{"formula": "T-La2CuO4", "sg": "I4/mmm", "case": "+3.6% biaxial strain in the (110) plane, other dimensions held", "xc": "DFT-PBEsol", "density of states within about 0.2 eV of the Fermi level [states/eV per atom]": 0.153, "energy relative to the unstrained cell [meV/atom]": 34.19, "mean in-plane stress, positive in tension [GPa]": 10.90}
{"formula": "CNVW", "sg": "Pmm2", "xc": "DFT-PBE", "density of states within about 0.2 eV of the Fermi level [states/eV per atom]": 0.138}
{"formula": "NbSi4V2Zr", "sg": "Pmm2", "case": "pressurized to 12 GPa", "xc": "DFT-PBE", "density of states within about 0.2 eV of the Fermi level [states/eV per atom]": 0.668}
{"formula": "Ge2PbSi", "sg": "R3m", "case": "+2.4% uniaxial deformation along [0001], cell otherwise fixed", "xc": "LAK", "density of states within about 0.2 eV of the Fermi level [states/eV per atom]": 0.134}
{"formula": "FeLuPt", "sg": "Imma", "xc": "DFT-PBE", "density of states within about 0.2 eV of the Fermi level [states/eV per atom]": 0.700, "spin polarisation near the Fermi level [%]": -36.84, "largest spin moment on one atom [μB]": 2.428}
{"formula": "PbSi", "sg": "Fm-3m", "xc": "DFT-PBEsol", "density of states within about 0.2 eV of the Fermi level [states/eV per atom]": 0.588, "mean Fermi velocity [10⁵ m/s]": 13.33}
{"formula": "AgHf2", "sg": "I4/mmm", "case": "(001) biaxial strain, ε_∥ = +3%, ε_⊥ = 0", "xc": "AM05", "density of states within about 0.2 eV of the Fermi level [states/eV per atom]": 0.422, "mean Fermi velocity [10⁵ m/s]": 4.355, "energy relative to the unstrained cell [meV/atom]": 29.92, "mean in-plane stress, positive in tension [GPa]": 7.499}
{"formula": "AlBi2Ga", "sg": "R3m", "xc": "DFT-PBEsol", "remark": "doubtful", "density of states within about 0.2 eV of the Fermi level [states/eV per atom]": 0.051}
{"formula": "Se4SnZr", "sg": "P2/m", "case": "biaxially strained by +1.5% in the (100) plane", "xc": "PBE+D3(BJ)", "remark": "doubtful: the k-mesh, or the interpolation on it, may be too coarse", "density of states within about 0.2 eV of the Fermi level [states/eV per atom]": 0.230}
{"formula": "Cu5Ni4Pt", "sg": "P4/mmm", "xc": "rev-vdW-DF2", "remark": "doubtful", "density of states within about 0.2 eV of the Fermi level [states/eV per atom]": 1.068, "spin polarisation near the Fermi level [%]": -51.95}
{"formula": "Si3CSn2", "sg": "P3m1", "case": "at 8 GPa", "xc": "r2SCAN+rVV10", "density of states within about 0.2 eV of the Fermi level [states/eV per atom]": 0.332}
{"formula": "GaInLa", "sg": "P-6m2", "case": "biaxially strained by -1.5% in the (10-10) plane", "xc": "PBE+D3(BJ)", "density of states within about 0.2 eV of the Fermi level [states/eV per atom]": 0.527, "mean Fermi velocity [10⁵ m/s]": 5.348}
{"formula": "GeRu2Si", "sg": "Pmn21", "xc": "DFT (LDA)", "density of states within about 0.2 eV of the Fermi level [states/eV per atom]": 0.703}
{"formula": "Hf2N5W2", "sg": "C2/m", "case": "biaxially strained by +3% in the (001) plane", "xc": "DFT (LDA)", "density of states within about 0.2 eV of the Fermi level [states/eV per atom]": 0.233, "energy relative to the unstrained cell [meV/atom]": 34.06, "mean in-plane stress, positive in tension [GPa]": 16.05}
{"formula": "Co2NiSi6", "sg": "I4/mmm", "case": "+1.2% biaxial strain in the (001) plane", "xc": "DFT (LDA)", "density of states within about 0.2 eV of the Fermi level [states/eV per atom]": 0.258}
{"formula": "CoGePtSi", "sg": "P21/m", "xc": "AM05", "density of states within about 0.2 eV of the Fermi level [states/eV per atom]": 0.215}